- AlB2 (aluminium diboride) in P6/mmm, no. 191: AM05 computed bandgap energy 0.00 eV
- half-Heusler lanthanum platinum bismuthide: PBEsol0 computed bandgap energy 0.74 eV
- magnesium aluminium oxide spinel: revPBE+D3 computed bandgap energy 5.32 eV
- C in Fd-3m, (110) surface, 10.1 Å film, hydrogen-capped: HSE06@PBE computed bandgap energy 2.83 eV; vs measured: bulk C (diamond, Fd-3m): band gap 5.5 eV (bulk)
- GeO2 (germanium(IV) oxide), thin (001)-oriented layer, roughly 7 Å in thickness, outermost Ge sites occupied by Si: SCAN computed bandgap energy 0.98 eV
- galena (lead monosulfide), (001) surface, 5.9 Å thick film: PW91 computed bandgap energy 1.64 eV; vs measured: bulk PbS (NaCl type, Fm-3m): band gap 0.42 eV
- InAl2P2As in P3m1, (11-20) surface, 6.0 Å film: PBE computed bandgap energy 0.44 eV
- cesium rubidium thallium chloride CsRbTl2Cl6 in F-43m, no. 216: HSE06@PBE computed bandgap energy 1.57 eV
- hexagonal trisodium phosphide in P6_3/mmc, no. 194: PBE computed bandgap energy 0.42 eV
- Rh2Sn in Pnma, (100) surface, 11.0 Å film: PBEsol computed bandgap energy 0.00 eV
- Ge3STe2 in Cm, no. 8: HSE06@PBE computed bandgap energy 0.74 eV
- TiN (titanium(III) nitride) in P6_3/mmc, no. 194, (10-10) surface, 10.1 Å thick film: r2SCAN computed bandgap energy 0.00 eV; vs measured: bulk TiN (phase not stated): band gap 0 eV (metallic, no gap)